We ran HISS on an O vacancy near the interface of amorphous HfO2 on amorphous Al2O3 (0.5 Å into the amorphous Al2O3 from interface 2, at a site bonded to 2 Al + 1 Hf) (remark: one site in one model; shallow levels aren't counted; a nearby site is lower; a lower state of another sort isn't counted; a lower structure may be missing) and found that its stable charge with the Fermi level at the VBM of amorphous HfO2 is 2 e and its stable charge with the Fermi level at the CBM of amorphous HfO2 is -2 e.
When interstitial-type O defect near the boundary of non-crystalline HfO2 on non-crystalline SiO2 (1.8 Å into the amorphous HfO2 from interface 2, bonded to 4 Hf at charge +2, bonded to 2 Hf + 1 Si at charge -2) is calculated with TASK (remark: one site in one model; shallow levels aren't counted; includes a wider rearrangement of the stack; the defect moves or rebonds away from this site; its depth differs with its charge), the stable charge with the Fermi level at the VBM of amorphous HfO2 is 2 e and the stable charge with the Fermi level at the CBM of amorphous HfO2 is -2 e.